Task: estimate the PBEsol ΔSCF on r2SCAN+rVV10 geometries result for a surface C atom (bonded to 3 H, and to O of the adsorbate; 2.7 Å above the adsorbate-free surface's top heavy atom) beside reacted RuO4 (turned into CH3O4Ru (with CH3 from the slab, on Si)) on amorphous SiO2 with 4.1 Si-CH3 per nm² (coverage 0.69 per nm²) (remark: its lab check passed, but had no case like this; one small patch, and a learned potential made the glass; other products may be lower).
Answer: C 1s XPS binding energy referred to the vacuum level of the surface before adsorption and calibrated to a single measured peak 291.46 eV

Task: estimate the ωB97M-V/C-PCM//B3LYP-D4 with no outer waters result for the aqueous half-reaction [MoOCl2(OH)(H2O)2] + H⁺ + e⁻ ⇌ [MoOCl2(H2O)3] (remark: the same calculation in ωB97M-V/SMD missed its lab check).
Answer: standard electrode potential vs SHE 0.13 V